First-principles data

Formula; Case; Theory; Remark; Result
surface reaction OCHNCHO* + O* ⟶ OCHNCO* + OH* on the Cu(111) slab; -; harmonic transition-state theory on rev-vdW-DF2; this method missed its lab check on barriers; "log10 of the forward rate constant in s⁻¹ at 200 °C, per site at unit coverages -1.7; log10 of the forward rate constant in s⁻¹ at 300 °C, per site at unit coverages 0.9; log10 of the forward rate constant in s⁻¹ at 400 °C, per site at unit coverages 2.7; lg(k_rev/s⁻¹) at 300 °C, site-normalised, unit coverages 2.9"
Nb + Rh system (two neutral atoms in free space); lowest electronic state found, relative to the separate atoms; scalar-relativistic MP2; "not checked against measurements; less sure, as one determinant describes the pair poorly; far from CCSD(T), as second order isn't enough"; "two-body interaction energy at 1.6 Å separation 0.365 eV; two-body interaction energy at 1.8 Å separation -5.490 eV; two-body interaction energy at 2 Å separation -6.307 eV"
amorphous Al2O3 slab carrying 7.2 F atoms per nm² of surface; etch step *AlF + HF(g) → *AlF-F + H (on 1 O) (HF splitting its H-F bond), at a site with one Al that starts bonded to F at 1.78, O at 1.80, O at 1.88, O at 1.88 and O at 1.88 Å, 1.11 nm² cell; transition-state theory on r²SCAN+rVV10; "not checked against measurements; a lower path may exist; a surface atom is also pulled from its site; one patch of a glass that a learned potential made; one site of one small amorphous model; the surface is metastable, as it has a lower form"; "log₁₀[k(25 °C)/s⁻¹] for reaction from the adsorbed complex 6.9; log₁₀[k(250 °C)/s⁻¹] for reaction from the adsorbed complex 9.6; log₁₀[k(600 °C)/s⁻¹] for reaction from the adsorbed complex 11.0"
perovskite SrTiO3 with 2 N for O and 1 O vacancy in 4 formula units; lowest arrangement found, stress-free, space group P1, pseudocubic axes a ≤ b ≤ c, single domain at 0 K and fixed strain; DFT (PBEsol); "the same calculation in r2SCAN+rVV10 missed its lab check; the cell is polar, so this may be a frozen ferroelectric's response; omits the quantum motion that keeps real SrTiO3 non-polar"; "mean static dielectric constant ε0 71.2; static dielectric constant ε0 in the a direction 67.7; static permittivity εb 61.6; static k value in the c direction 84.3"
fluorinated monoclinic HfO2(001), with 7.6 bridging F per nm², after replacing 1.9 O per nm² by 2 F each; 1.05 nm² cell; r²SCAN+rVV10; the starting surface has a lower form; "avg. Bader partial charge prior to modification, surface Hf binding 1 added F 2.76 e; q_Hf from Bader analysis, averaged over surface Hf with 1 bonded added F, after modification 2.81 e; ⟨d⟩ before modification (intact back bonds to F and O, surface Hf receiving 1 added F) 2.167 Å; modified-surface average length of uncleaved back bonds to fluorine and oxygen, for surface hafnium bound to 1 of the introduced fluorine atoms 2.112 Å"
an O vacancy holding one H in amorphous In-Ga oxide (In:Ga = 1:2); mean over sites; r2SCAN meta-GGA; "a learned potential made the glass; not checked against measurements; leaves out levels buried in the valence band, so may be too shallow; some of its traps are shallow in r2SCAN, and may ionise in a larger cell"; position of the filled Kohn-Sham defect state relative to the CBM, q = -1 -0.55 eV
wz-GaN with a cation-site Sc concentration of 12.5%; stress-free, one quasi-random Ga42Sc6N48 cell; r²SCAN+rVV10; -; "Q_Bader(Ga), mean 1.66 e; Q_Bader(Sc), mean 1.90 e; Q_Bader(N), mean -1.69 e"
the gas-phase reaction InH2(NMe2) → InH(NMe2) + H; -; a collision-limit estimate on r²SCAN-D4//PBE0-D3(BJ); not checked against measurements; "log10 k∞ (s⁻¹), upper bound, 200 °C -15.0; log10 k∞ (s⁻¹), upper bound, 300 °C -9.4; log10 k∞ (s⁻¹), upper bound, 400 °C -5.5"
Al(CH3)3Cl* + RhCl2* → Al(CH3)2Cl* + Rh(CH3)Cl2* on RhAl(110) (Al/Rh termination); -; harmonic transition-state theory on r²SCAN+rVV10//rev-vdW-DF2; "the same calculation in rev-vdW-DF2 missed its lab check on barriers; the saddle is only one stage's, and another may be higher; DFT didn't follow the whole path"; lg(k_rev/s⁻¹) at 300 °C, site-normalised, unit coverages 3.6
P-doped amorphous SiO2 (PSG) with eight Si atoms for every P atom (simulation cell Si32P4O74); one Cl2 molecule, at one cell's bottleneck, centred 1.71 Å from the nearest atom of the undisturbed glass, closest contact Cl to O 2.73 Å; transition-state theory on r²SCAN+rVV10; "not checked against measurements; the glass is a bond-switching model; the gas only turns or shifts at the saddle; uncertain by an order of magnitude or more; a real film may be far more permeable"; "common logarithm of that cell's permeation coefficient in mol/(m s Pa) for a dilute gas at 25 °C -45.5; common logarithm of that cell's permeation coefficient in mol/(m s Pa) for a dilute gas at 200 °C -34.7; common logarithm of that cell's permeation coefficient in mol/(m s Pa) for a dilute gas at 400 °C -29.2; common logarithm of that cell's permeation coefficient in mol/(m s Pa) for a dilute gas at 900 °C -23.5"
aqueous [Co(C6H5O7)(OH)(H2O)2]²⁻; "distorted octahedral, quartet, ligand bound by 1 alcohol OH and 2 carboxyl O, protonated at coordinated alcohol O; ligand, in any protonation state: citrate"; B3LYP-D4/C-PCM with no outer waters; -; "shortest distance from Co to a coordinated carboxyl O atom 2.059 Å; longest Co–O coordination bond length to a carboxyl donor atom 2.080 Å; bond length from Co to the ligand's alcohol OH 2.153 Å; r(Co-OH) 1.977 Å; shortest Co–OH2 bond length 2.175 Å; d_max(Co–OH2) 2.411 Å"
additional aluminum atom in the amorphous W4N matrix; relaxed from the largest voids, mean over sites; r2SCAN meta-GGA; a learned potential made the glass; "Al Bader charge at the local minimum 2.00 e; volume enclosed by the zero-flux surfaces around Al at its equilibrium site 5.1 Å3; atomic magnetic moment of Al at a local energy minimum 0.0 μB; shortest interatomic distance from Al after relaxation 1.99 Å"